With RPBE//rev-vdW-DF2, we obtain for AlCl2F* → AlCl2* + F* on Al/Ir-terminated IrAl(110) with 11.7 F/nm² preadsorbed (surface cell area 1.02 nm²) (remark: the layer has a lower arrangement that the search missed; the surface itself rearranges; the layer rearranges into a higher form than its reference, and a lower one may exist; may include a further rebuilding of the surface; any barrier to entering the layer is left out; only an estimate, as no saddle converged) an energy of the transition state relative to the gas-phase reactant of 1.21 eV.
Calculations on an H atom (neighbours Ga at 1.65 Å (which has 5 O), Ga at 1.87 Å (5 O); nearest O at 2.40 and 2.52 Å) at interstitial H (charge -1; as H on metal; nearest metals Ga at 1.7 Å, Ga at 1.9 Å, In at 3.3 Å, Ga at 3.4 Å and Ga at 3.4 Å) in amorphous indium gallium oxide with an atomic In:Ga ratio of 1:2 with HSE06 on r2SCAN geometries (remark: such values missed their lab check, which had only other elements; a learned potential made the glass; usually not the lowest form at this charge) yield a quadrupole coupling C_Q of ²H of 0.062 MHz and a field-gradient asymmetry η of 0.41.
With HSE06 ΔSCF on r2SCAN geometries, we obtain for an In atom (with a share of the trapped electrons; neighbours O at 2.15, 2.26, 2.27, 2.31 and 2.49 Å; nearest metal Zn at 2.87 Å; 2.91 Å from the defect) at interstitial H (charge -1; as a hydroxyl; nearest metals Zn at 2.3 Å, Zn at 2.4 Å, In at 2.5 Å, Zn at 2.7 Å and Ga at 2.8 Å) in amorphous In-Ga-Zn oxide (In:Ga:Zn = 5:1:3) (remark: not checked against measurements; a learned potential made the glass; the structure isn't a minimum in HSE06; it may ionize in a larger cell; metals trap two of the electrons, and in HSE06 such forms are almost never as stable as charge +1; includes a lasting rearrangement of the glass; without the cell's charged background, about 0.2 eV higher per unit of positive charge) a core-level In 3d binding-energy shift (relative to its element's mean in the defect-free film) of -0.66 eV.
Calculations on O migration by the interstitial mechanism in Re (P63/mmc) (in the fastest direction, along [001], under 1 bar each of H2O and H2, as if the solution stayed dilute and no compound formed) with RPBE + harmonic transition-state theory on rescaled r2SCAN geometries and vibrations (remark: the same calculation in r2SCAN missed its lab check on diffusivities; reaching this path from the most stable site may cost more) yield a log10 of the permeability in atoms/(m s) (100 °C) of -31.9, a log10 of the permeability in atoms/(m s) (400 °C) of -8.7 and a log10 of the permeability in atoms/(m s) (800 °C) of 2.2.
With HSE06 hybrid DFT, we obtain for Pd on the Zr site in m-zirconia (charge -3, spin 1/2, about C1 symmetry, nucleus: Zr with 7 O at 2.06 to 2.32 Å, 2.93 Å from the atom with the most spin) a net spin on the atom (in its Voronoi cell) of -0.004 electrons, a net s spin on the atom (in its PAW sphere) of -0.001 electrons and a net d spin on the atom (in its PAW sphere) of -0.003 electrons.
Calculations on the reaction Pt(CH3)(Cp)* → Pt(CH3)* + (Cp)* on Pt(111) with r2SCAN+rVV10//rev-vdW-DF2 (remark: the same calculation in rev-vdW-DF2 missed its lab check; an adsorbate's ring lies on the surface, and has nearly left its metal; the saddle has no imaginary mode on a rigid slab) yield an activation barrier from the adsorbed reactant of 0.47 eV.
Calculations on one impact of a neutral 15 eV Ar atom on amorphous SiO2 with 4.1 nm⁻² Si-CH3 (incident along the normal, on a line that passes 0.98 Å from H 1.2 Å above the top and 1.54 Å from H 1.4 Å above the top, slab at 0 K, at the moment of the greatest force on the projectile) with r2SCAN molecular dynamics (remark: the total energy wasn't well conserved; one trajectory, not a mean; a learned potential made the glass) yield a kinetic energy of the projectile of 7.65 eV.
Calculations on Fe on the Zr site in orthorhombic zirconium disilicide (#63) with r2SCAN meta-GGA yield a Bader charge of Fe of 0.31 e, a magnetic moment of Fe of 2.59 μB, a relaxation volume of -6.3 Å³ and a shortest Fe-Si distance of 2.46 Å.
With TASK, we obtain for In on Si's site near the interface of amorphous SiO2 on amorphous InGaZnO4 (5.8 Å into the amorphous SiO2 from interface 2, at a site bonded to 4 O) (remark: one site in one model; shallow levels aren't counted) a stable charge with the Fermi level at the VBM of amorphous InGaZnO4 of 2 e and a stable charge with the Fermi level at the CBM of amorphous InGaZnO4 of -1 e.
Calculations on the recoil ejection of S from the surface of S/Mo(110) at a coverage of 7.2 atoms/nm² (S knocked outward at 0° to the surface normal, starting 0.01 Å below the highest atom, 4 S-Mo bonds to the substrate, 0.84 nm² supercell at 0 K) with PBEsol on r2SCAN geometries (remark: the same calculation in r2SCAN missed its lab check on differences between elements' cohesive energies) yield a frozen-atom removal energy (to take neutral S far away with every atom frozen) of 6.44 eV.
With r2SCAN molecular dynamics, we obtain for the recoil ejection of H from the surface of AlN(10-10):OH,H (OH on each top Al, H on each top N) (individual trajectory of hydrogen recoiling perpendicularly outward from the very top of the slab, initial kinetic energy 6.419 eV, 1 H–O bond to the surface, 0 K, 0.93 nm² cell) a force pulling the H back (at 1.61 fs) of 5.51 eV/Å, a force pulling the H back (at 3.69 fs) of 5.07 eV/Å, a force pulling the H back (at 7.36 fs) of 1.44 eV/Å, a force pulling the H back (at 15.4 fs) of -0.03 eV/Å, a force pulling the H back (at 23.04 fs) of 0.03 eV/Å and a force pulling the H back (at 32.24 fs) of 0.02 eV/Å.
With r2SCAN meta-GGA, we obtain for Te dopant on the Ge lattice site at the Shockley partial with 90° between its line and Burgers vector in cubic germanium (#227) (Burgers vector 1/6⟨112⟩, line along ⟨110⟩, glide plane (111), core structure: glide set, with the double-period reconstruction, one defect per 16.1 Å of line) a distance from Te to its nearest atom (in the bulk, charge +2) of 2.72 Å and a Löwdin charge of Te (in the bulk, charge +2) of 0.38 e.
Calculations on one H2 molecule in Ta3N5 with an amorphous structure (most stable site in a single supercell, center 2.31 Å from the nearest unperturbed host atom, shortest guest–host distance d(H–N) = 2.12 Å) with r2SCAN on r2SCAN+rVV10 geometries (remark: not checked against measurements; a learned potential made the glass; for the intact gas, which may also react with the glass) yield a solution energy (from the free gas, negative if bound) of 0.43 eV.
Calculations on gold on the aluminum sublattice at the Al-core 90° Shockley partial dislocation in cubic aluminum antimonide (#216) (Burgers vector 1/6⟨112⟩, line along ⟨110⟩, glide plane (111), core structure: glide set, with the double-period reconstruction, one defect per 17.5 Å of line) with r2SCAN meta-GGA (remark: this method missed its lab check in Si) yield a binding energy to the dislocation (positive if they attract, Fermi level 0.31 eV above the valence band) of 1.60 eV and a binding energy to the dislocation (positive if they attract, Fermi level 0.85 eV above the valence band) of 0.88 eV.
With DFT (PBEsol), we obtain for titanium-doped ZrO2 in the polar Pca2_1 phase, Ti on 12.5% of cation sites (+2% biaxially strained (111) film, disorder represented by a single Zr28Ti4O64 SQS, concerted polarization flip, polar and spacer layers exchanging roles) (remark: not checked against measurements; the polar phase is strongly distorted) a switching barrier of 14.9 meV per formula unit, an energy of the reversed state relative to the start, with the dopants left in place of -1.8 meV per formula unit and a spontaneous polarization (half the charge switched along c) of 38.5 μC/cm².
With HSE06 ΔSCF on r2SCAN+rVV10 geometries, we obtain for a surface Mg atom (bonded to 5 O, and to F of the adsorbate; level with the adsorbate-free surface's top heavy atom; one of 2 alike) beside intact adsorbed BF3 on clean MgO(100) (adsorption density 0.71 nm⁻²) (remark: its lab check passed, but had no case like this) a core-level Mg 2p3/2 binding-energy shift (relative to the substrate's own line) of 0.87 eV.
Calculations on an In atom (bonded to 5 O; 3.98 Å from the defect) at an O vacancy (charge 0; the missing O was bonded to 1 In and 3 Zn; nearest metals In at 1.9 Å, Zn at 2.0 Å, Zn at 2.3 Å, Zn at 2.4 Å and In at 2.9 Å) in amorphous indium zinc oxide with an atomic In:Zn ratio of 1:1 with LAK on r2SCAN geometries (remark: such values missed their lab check, which had only other elements; a learned potential made the glass; it may ionize in a larger cell; the sign means little, as η is near 1) yield a quadrupole coupling C_Q of ¹¹⁵In of -132 MHz.
Calculations on a periodic (110) heterostructure of alternating BaTiO3 and BaZrO3 perovskite layers (2 and 2 cation planes in turn, stress-free, space group Pma2) with DD-PBE0 on r2SCAN+rVV10 geometries (remark: not checked against measurements) yield a calculated band gap of 4.03 eV.
Calculations on La on the Hf site paired with Si on the Hf site in HZO (#7) (polar orthorhombic phase, Hf and Zr in alternate (001) planes, charge 0, spin 1/2, about C1 symmetry, nucleus: O with 1 O at 2.09 Å, 1 Hf at 2.14 Å and 2 Zr at 2.17 to 2.26 Å, with the most spin) with HSE06 hybrid DFT (remark: a lower, rearranged state exists) yield a principal ¹⁷O hyperfine value (smallest in size) of 25.1 MHz, a principal ¹⁷O hyperfine value (middle in size) of 26.2 MHz, a principal ¹⁷O hyperfine value (largest in size) of -276 MHz and a core-polarization part of the isotropic ¹⁷O hyperfine coupling of 86.2 MHz.
With r2SCAN on HSE06 geometries, we obtain for a substitutional Au atom paired with Li in an interstitial position in diamond cubic silicon (#227) (charge +1, spin 3/2, about C3v symmetry, nucleus: Si with 4 Si at 2.34 to 2.35 Å, 6.08 Å from the atom with the most spin, mean of 3 alike) (remark: the ground state is unsure) a net spin on the atom (in its Voronoi cell) of 0.032 electrons.
Calculations on an O atom (bonded to 1 Ga and 2 Zn; 1.56 Å from the defect) at interstitial H (charge -1; as a hydroxyl; nearest metals Zn at 2.3 Å, Zn at 2.4 Å, Ga at 2.6 Å, Zn at 2.6 Å and In at 3.0 Å) in a-InGaZnO (In:Ga:Zn = 1:3:6) with HSE06 on r2SCAN geometries (remark: such values missed their lab check; a learned potential made the glass; metals trap two of the electrons, and in HSE06 such forms are almost never as stable as charge +1; includes a lasting rearrangement of the glass) yield a quadrupole coupling C_Q of ¹⁷O of 3.78 MHz.
With RPBE on rescaled r2SCAN geometries, we obtain for the Mo_Ru-O_i pair in hexagonal ruthenium (#194) (96-site supercell, pair distance 1.89 Å, no shared host neighbors, O coordinated to 3 Ru) (remark: not checked against measurements) a binding energy (positive if they attract) of 0.324 eV.
With DFT (PBEsol), we obtain for cerium-doped HfO2 in the polar Pca2_1 phase, Ce on 6.25% of cation sites (+3% biaxially strained (001) film, disorder represented by a single Hf30Ce2O64 SQS, concerted polarization flip, polar and spacer layers exchanging roles) (remark: the same calculation in r2SCAN+rVV10 missed its lab check; real films switch at far lower fields) an intrinsic coercive field from the path's steepest slope (forward) of 26.7 MV/cm and an intrinsic coercive field from the path's steepest slope (backward) of 28.8 MV/cm.
With a collision-limit estimate on ωB97M(2)//PBE0-D3(BJ), we obtain for the gas-phase reaction Pt(PF3)3 → Pt(PF3)2 + PF3 (remark: not checked against measurements) a log10 of an upper bound on the high-pressure rate constant in s⁻¹ (200 °C) of 4.4, a log10 of an upper bound on the high-pressure rate constant in s⁻¹ (300 °C) of 6.9 and a log10 of an upper bound on the high-pressure rate constant in s⁻¹ (400 °C) of 8.7.
Calculations on an O atom (of a hydroxyl; neighbours Ga at 1.92 Å (which has 4 O), In at 2.15 Å (4 O); H at 0.987 Å; 0.99 Å from the defect) at an O vacancy holding two H (charge +2; as one H on metal and a hydroxyl; the missing O was bonded to 3 In and 1 Ga; nearest metals In at 2.0 Å, In at 2.2 Å, Ga at 2.4 Å, In at 2.8 Å and In at 3.8 Å) in amorphous indium gallium oxide with an atomic In:Ga ratio of 1:1 with LAK ΔSCF on r2SCAN geometries (remark: a learned potential made the glass; without the cell's charged background, about 0.2 eV higher per unit of positive charge) yield a core-level O 1s binding-energy shift (relative to its element's mean in the defect-free film) of 1.78 eV.
With optB88-vdW//rev-vdW-DF2, we obtain for Al(C2H5)2Cl(ads) → Al(C2H5)Cl(ads) + C2H5(ads) on mixed-terminated (Al/Ru) RuAl(110) (remark: this method puts whole depositions too far uphill) a reaction energy (each species adsorbed separately) of -0.06 eV.
With r2SCAN meta-GGA, we obtain for Pd on the Mo site in tetragonal dimolybdenum nitride (#141) a Bader charge of Pd of -0.26 e, a magnetic moment of Pd of 0 μB, a relaxation volume of 3.1 Å³, a shortest Pd-N distance of 2.28 Å and a shortest Pd-Mo distance of 2.68 Å.
Calculations on the reaction SiF4(g) → SiF3* + F* (dissociative adsorption) at the two atoms of one dimer (bare Si and bare Si) on otherwise H-covered 3C-SiC(001)-2×1 (1.52 nm² cell) with rev-vdW-DF2//r2SCAN+rVV10 (remark: r2SCAN+rVV10 missed its lab check on barriers) yield an activation barrier (from the adsorbed state) of 0.17 eV, a transition-state energy (relative to the separated reactants) of -0.07 eV, a reverse barrier of 2.48 eV and an overall barrier (largest rise from any state to a later one) of 0.17 eV.
Calculations on substitutional gallium (Ga_Hf) near the interface in an amorphous HfO2-on-In3GaZn2O8 stack, both layers amorphous (at a depth of 2.0 Å in amorphous HfO2 from interface 2, 7-fold coordinated by O) with HSE06 hybrid DFT (remark: one site in one model; a metastable level; involves a charge at which the stack's own anions bond to each other; this method missed its lab check; includes rebonding) yield a mass-weighted displacement ΔQ between the charge states (+1/0) of 15.5 amu^½ Å.
Calculations on a Ga atom (bonded to 5 O at 1.85 to 2.05 Å) in amorphous gallium zinc oxide with an atomic Ga:Zn ratio of 5:1 (melt-quench model no. 8, without defects) with HSE06 on r2SCAN geometries (remark: such values missed their lab check; a learned potential made the glass) yield a quadrupole coupling C_Q of ⁷¹Ga of 4.8 MHz.
Calculations on one Ar atom in amorphous Y2Si2O7 with r2SCAN+rVV10 (remark: not checked against measurements; a learned potential made the glass; in some cells one of the path's saddles is unconfirmed, so the barrier may be too low, or a lower path may be missing) yield a barrier to permeation (highest point of the easiest path through the glass, relative to the free gas, median over 5 cells) of 3.75 eV, a barrier to permeation with zero-point energy (highest point of the easiest path through the glass, relative to the free gas, median over 5 cells) of 3.78 eV, a barrier to diffusion (highest point of the easiest path through the glass, relative to the lowest site, median over 5 cells) of 3.16 eV and a barrier to diffusion with zero-point energy (highest point of the easiest path through the glass, relative to the lowest site, median over 5 cells) of 3.16 eV.
Calculations on the gas-phase reaction RuCp2 + Si(OCH3)(OSiH3)3 → Ru(CH3O)Cp + Si(OSiH3)3(cyclo[CHCHCHCHCH]) (second reactant: a molecular model of a methoxy group; surface modeled: silica) with ωB97X-D3(BJ) yield a reaction entropy at 298 K and 1 bar of 34.5 J/(mol K) and a zero-point contribution to the reaction enthalpy of -4.7 kJ/mol.